low-density amorphous InGaZnO4 (5.53 g/cm³), O atom (bonded to 3 In at 2.03 to 2.09 Å), quenched, defect-free, sample ID 8 by LAK on r²SCAN geometries (remark: such values missed their lab check; a learned potential made the glass) -> ¹⁷O C_Q 4.09 MHz
a-SiO2 with an OH site density of 4.1 sites/nm², reaction [C4H10O2Si]H* + Ru(EtCp)2 → [C4H10O2Si]Ru(EtCp)* + EtCpH (Ru(EtCp)2 = bis(ethylcyclopentadienyl)ruthenium) at a full inhibitor layer of butyltrihydroxysilane (bound by Si(nBu)(OH)3 + H* → SiC4H11O2* + H2O; 2.8 per nm²), less one molecule per cell,, lateral cell area 1.45 nm², under 10 Pa of gas by transition-state theory on HSE06-D3(BJ)//r²SCAN+rVV10 (remark: not checked against measurements; an unconfirmed saddle; one patch of a glass that a learned potential made; the slab has a lower form; with estimated vibrations) -> common logarithm of the forward reaction rate coefficient (per second, from the adsorbed state) at 250 °C -11.4